First-principles data

According to hybrid DFT (HSE06), cubic cesium aluminate (Fd$\bar{3}$m, no. 227) has a calculated energy gap of 6.14 eV.
At the hybrid DFT (HSE06) level, monoclinic Ag$_2$CdGeTe$_2$Se$_2$ (C2, no. 5) shows a calculated energy gap of 0.97 eV.